First-principles data

potassium barium copper sulfide (K3BaCu7S6) (C2/m, no. 12), temp. 300 K / r2SCAN / median MFP of heat-carrying phonons: 24 nm / v_median of heat-carrying phonons: 2.0 km s⁻¹ / median phonon scattering time for heat-carrying modes: 9.4 ps
magnesium tantalum nitride (Mg2TaN3) (Cmc2_1, no. 36) / r2SCAN / maximum thickness-shear electromechanical coupling coefficient k²: 21.8 % / highest transverse thin-film piezoelectric coefficient e31,f: 1.74 C/m2 / maximum thin-film energy harvesting figure of merit: 27.5 GPa
BiSF (Pnma, no. 62) / r2SCAN+rVV10 and r2SCAN / electron polaron coupling constant α: 1.78 / conduction-band polaron binding energy: 62 meV / effective LO phonon energy ħω_LO: 35 meV
Ga2Cu2Te3S (C2, no. 5), p-type conduction / HSE06 + spin-orbit coupling / Seebeck coefficient (1e+18 cm⁻³ doping, 300 K): 445 μV K⁻¹ / Seebeck coefficient (1e+19 cm⁻³ doping, 300 K): 257 μV K⁻¹ / Seebeck coefficient (1e+20 cm⁻³ doping, 300 K): 107 μV K⁻¹ / Seebeck coefficient (1e+21 cm⁻³ doping, 300 K): 37 μV K⁻¹